Task: estimate the rSCAN result for ordered Ga0.5Al0.5P in P-4m2, tetragonal (under uniaxial strain of -1.5% in the [100] direction).
Answer: strain energy 2.226 meV/atom and applied uniaxial stress (σ > 0 for tension) -2.279 GPa

Q: What does CHGNet 0.3.0 (machine-learned potential) give for spinel ZnCr2S4 in Fd-3m (-2.4% biaxial strain in the (001) plane, other dimensions held)?
A: The strain energy is 11.25 meV/atom and the average in-plane normal stress (+ tensile, − compressive) is -4.223 GPa.

Q: What does PET-OMat-S (machine-learned potential) give for cristobalite-type boron arsenate ((001) biaxial strain, ε_∥ = +3%, ε_⊥ = 0)?
A: The strain energy is 6.690 meV/atom and the average in-plane normal stress (+ tensile, − compressive) is 2.864 GPa.

Task: estimate the rVV10 result for ordered Sn0.625Ge0.375O in Imm2, orthorhombic ((001) in-plane biaxial strain of +2.25%).
Answer: strain energy 8.607 meV/atom and average in-plane normal stress (+ tensile, − compressive) 3.399 GPa

Q: What does GFN1-xTB (tight binding) give for ZrSi5N8 in I-4, tetragonal (under uniaxial strain of +1.6% in the [100] direction)?
A: The strain energy is 0.858 meV/atom and the applied uniaxial stress (σ > 0 for tension) is 1.564 GPa.

Q: What does rigid-ion Morse (force field) give for MgAl2O4 in Imma (+2.4% biaxial strain in the (010) plane)?
A: The strain energy is 14.02 meV/atom and the average in-plane normal stress (+ tensile, − compressive) is 10.01 GPa.

Q: What does SevenNet-0 (machine-learned potential) give for BaPd2SbBi in Pmm2, orthorhombic ((001) in-plane biaxial strain of +2.4%)?
A: The strain energy is 6.532 meV/atom and the average in-plane normal stress (+ tensile, − compressive) is 1.749 GPa.

Q: What does SCAN give for hexagonal-diamond germanium ((10-10) in-plane biaxial strain of -2.4%)?
A: The strain energy is 14.40 meV/atom and the average in-plane normal stress (+ tensile, − compressive) is -4.492 GPa.

Task: estimate the rigid-ion Morse (force field) result for ordered Ge0.25Si0.75O2 in P2/m, monoclinic ((001) in-plane biaxial strain of +2%).
Answer: strain energy 12.11 meV/atom and average in-plane normal stress (+ tensile, − compressive) 11.07 GPa

Task: estimate the GGA-PBEsol result for ScCuOTe in Pmm2, orthorhombic ((001) biaxial strain, ε_∥ = +3%, ε_⊥ = 0).
Answer: strain energy 22.93 meV/atom and average in-plane normal stress (+ tensile, − compressive) 6.681 GPa

Task: estimate the GGA-PBEsol result for BaPbZr2O6 in Pmm2, orthorhombic ((001) biaxial strain, ε_∥ = -3%, ε_⊥ = 0).
Answer: strain energy 31.75 meV/atom and average in-plane normal stress (+ tensile, − compressive) -11.92 GPa

Q: What does CHGNet 0.3.0 (machine-learned potential) give for fergusonite lanthanum orthoniobate in C2/c, monoclinic ((001) in-plane biaxial strain of -1.5%)?
A: The strain energy is 1.793 meV/atom and the average in-plane normal stress (+ tensile, − compressive) is -1.344 GPa.

Q: What does PET-OMAD-S (machine-learned potential) give for ordered In0.5Al0.5BSb2 in Cm, monoclinic ((001) in-plane biaxial strain of -2%)?
A: The strain energy is 7.067 meV/atom and the average in-plane normal stress (+ tensile, − compressive) is -2.370 GPa.

Task: estimate the CHGNet 0.3.0 (machine-learned potential) result for hexagonal lanthanum tribromide ((0001) in-plane biaxial strain of +2.4%).
Answer: strain energy 1.666 meV/atom and average in-plane normal stress (+ tensile, − compressive) 0.326 GPa

Task: estimate the SevenNet-0 (machine-learned potential) result for In3Sb2As in P3m1, trigonal (+1.5% shear deformation between [0001] and [11-20]).
Answer: strain energy 0.290 meV/atom and tangential stress 0.181 GPa

Q: What does PET-OMat-S (machine-learned potential) give for TiW3 in C2/m, monoclinic (under uniaxial strain of -2% in the [010] direction)?
A: The strain energy is 4.427 meV/atom and the applied uniaxial stress (σ > 0 for tension) is -4.419 GPa.